When a (11-20) slab of Al2PAs [R3m, No. 160] (5.9 Å film) is calculated with WC, the electron affinity is 5.33 eV. We ran HSE06@PBE on a sheet of LiAgReI6 (lithium silver rhenium iodide) [R3, No. 146] (1 layer) and found that its electron affinity is 4.59 eV. We ran r2SCAN meta-GGA on a (110) slab of zinc-blende aluminum arsenide (16.1 Å film) and found that its electron affinity is 4.32 eV. As measured, AlAs (F-43m) has an electron affinity of 3.5 eV (300 K). When a (11-20) film of InGaNAs (about 7 Å thick (on the ordered crystal's own axes), with Sb for the outermost As) is calculated with GGA-PBEsol, the electron affinity is 4.24 eV. When a (110) slab of zinc-blende SiGe (21.8 Å film, hydrogen-capped) is calculated with PBE0@PBE, the electron affinity is 3.12 eV. When a sheet of ZrSnS4 (zirconium tin sulfide) [P2/m, No. 10] (3 layers) is calculated with r2SCAN meta-GGA, the electron affinity is 6.42 eV. When a (100) film of zirconium dioxide (ZrO2) (about 8 Å thick, with S for the outermost O) is calculated with PBE0@PBE, the electron affinity is 4.31 eV. When the (001) surface of Cd2P3Cl [C2/c] (11.3 Å film) is calculated with SCAN, the electron affinity is 5.11 eV. When a (100) slab of cubic germanium monotelluride [Fm-3m, No. 225] (12.0 Å film) is calculated with GGA-PBEsol, the electron affinity is 3.79 eV. Measurements on GeTe (R3m) find an electron affinity of 4.2 eV (2e+20 carriers per cm³, from Al-Al2O3-GeTe junction, tunnelling). When a (110) slab of InAlN2 (indium aluminum nitride) [I-42d, No. 122] (5.0 Å film) is calculated with rev-vdW-DF2, the electron affinity is 4.51 eV. We ran PBE+D3(BJ) on a sheet of indium monosulfide (InS) [R3m, No. 160] (2 layers) and found that its electron affinity is 4.73 eV. When a (001) slab of rock-salt scandium mononitride [Fm-3m, No. 225] (4.5 Å film) is calculated with GGA-PBE, the electron affinity is 2.83 eV. We ran GGA-PBEsol on a (11-20) slab of GaAl4P2Sb3 [R3m, No. 160] (6.2 Å film) and found that its electron affinity is 5.01 eV. When a (10-10) slab of wurtzite magnesia (5.7 Å film) is calculated with DFT-LDA, the electron affinity is 2.77 eV. Experiment gives MgO (Fm-3m) an electron affinity of 0.85 eV. We ran PBE+D3(BJ) on the (11-20) surface of SrCaO2 [P-6m2] (6.8 Å film) and found that its electron affinity is 1.22 eV. When a (110) slab of delta-H4NBr (8.4 Å film) is calculated with r2SCAN meta-GGA, the electron affinity is 1.45 eV.